{"compound": "Ca5Pa3N8", "space_group": "R-3m, #166", "method": "r2SCAN", "Fermi-level DOS projected onto Ca 3d orbitals (per eV per Ca atom)": 0.42, "Fermi-level DOS projected onto Pa 6d orbitals (per eV per Pa atom)": 0.38, "Fermi-level DOS projected onto Pa 5f orbitals (per eV per Pa atom)": 1.29, "Fermi-level DOS projected onto N 2p orbitals (per eV per N atom)": 0.031}